DFT results

Within LAK ΔSCF on r²SCAN geometries, an In atom (with a share of the trapped electrons; neighbours O at 2.11, 2.11, 2.26 and 2.42 Å; nearest metal Ga at 2.74 Å; 1.66 Å from the defect) at an O vacancy holding one H (charge -1; as H on metal; the missing O was bonded to 3 In and 1 Ga; nearest metals Ga at 1.3 Å, In at 1.7 Å, In at 2.6 Å, In at 2.6 Å and In at 3.7 Å) in amorphous In-Ga oxide (In:Ga = 3:1) (remark: not checked against measurements; a learned potential made the glass; metals trap two of the electrons, and in HSE06 such forms are almost never as stable as charge +1; without the cell's charged background, about 0.2 eV higher per unit of positive charge) is found to have an In 3d XPS binding energy shift vs. the mean over In atoms in the defect-free film of -0.65 eV.
An In atom (neighbours O at 2.17, 2.17, 2.17, 2.26, 2.28 and 2.32 Å; nearest metal Zn at 3.19 Å) in amorphous InGaZnO₄ generated with a cooling rate of 270 K/ps (melt-quench model no. 8, without defects) was studied in r²SCAN ΔSCF (remark: not checked against measurements; a learned potential made the glass), where its In 3d XPS binding energy shift vs. the mean over In atoms in the defect-free film equals -0.02 eV.
An In atom (neighbours O at 2.10, 2.23, 2.24, 2.30 and 2.35 Å; H at 1.85 Å; nearest metal In at 3.12 Å; 1.85 Å from the defect) at an O vacancy holding one H (charge +1; as H on metal; the missing O was bonded to 3 In and 1 Zn; nearest metals In at 2.0 Å, In at 2.4 Å, In at 2.5 Å, Zn at 2.9 Å and In at 3.4 Å) in In-Ga-Zn oxide (amorphous, 5:1:3 metal atomic ratio) was studied in LAK ΔSCF on r²SCAN geometries (remark: not checked against measurements; a learned potential made the glass; the structure isn't a minimum in HSE06; without the cell's charged background, about 0.2 eV higher per unit of positive charge), where its In 3d XPS binding energy shift vs. the mean over In atoms in the defect-free film equals -0.04 eV.
Within LAK ΔSCF on r²SCAN geometries, an In atom (with a share of the trapped electrons; neighbours O at 2.19, 2.25, 2.25, 2.28 and 2.31 Å; nearest metal Ga at 2.76 Å; 1.67 Å from the defect) at an O vacancy (charge 0; the missing O was bonded to 1 In, 2 Ga and 1 Zn; nearest metals Ga at 1.6 Å, In at 1.7 Å, Ga at 2.5 Å, Zn at 2.6 Å and In at 3.8 Å) in In-Ga-Zn oxide (amorphous, 1:2:1 metal atomic ratio) (remark: not checked against measurements; a learned potential made the glass) is found to have an In 3d XPS binding energy shift vs. the mean over In atoms in the defect-free film of -0.36 eV.